DFT results

SnSSe-on-PtSe₂ bilayer, AbC CbA stacked, with the SnSSe layer ordered Se-Sn-S upward, sites lettered from the bottom, anions in capitals, strained to a common lattice by r²SCAN+rVV10 (remark: not checked against measurements) -> energy relative to AbC AcB stacking 70.73 meV per unit cell, interlayer spacing between the facing atomic planes 3.783 Å, electrostatic potential step (vacuum above minus below) -253.9 mV
palladium (space group Fm-3m, cubic), I at a vacancy trap site by r²SCAN+rVV10 on rescaled r²SCAN geometries (remark: not checked against measurements; run without spin, though r2SCAN would give the crystal moments; the small cell strains the interstitial, raising its energy) -> log10 of the vacancies per host atom needed to trap half of the I (100 °C) -70.0, log10 of the vacancies per host atom needed to trap half of the I (400 °C) -38.9, log10 of the vacancies per host atom needed to trap half of the I (800 °C) -24.4
Si vacancy near the interface of nitrided SiO2 on Si0.75Ge0.25(110) strained to Si, 2.7 Å into the Si0.75Ge0.25 from interface 1, at a site bonded to 2 Ge + 2 Si by r2SCAN meta-GGA (remark: one site in one model; one charge is only metastable; a nearby site is lower; a lower state of another sort isn't counted; includes a wider rearrangement of the stack; its rebonding leaves an atom further out short of a bond; not converged with the cell's size; the same calculation in HSE06 missed its lab check) -> transition level above valence band of Si0.75Ge0.25 (+2/+1) -0.65 eV
zinc-blende cadmium telluride (space group F-43m, cubic), arsenic–arsenic complex (As_Te–As_Te), charge +2, atom: As with 1 As at 2.45 Å, 2 Cd at 2.63 to 2.86 Å and 1 Te at 2.71 Å, part of the defect by r2SCAN meta-GGA -> Bader charge of As (ground state) -0.26 e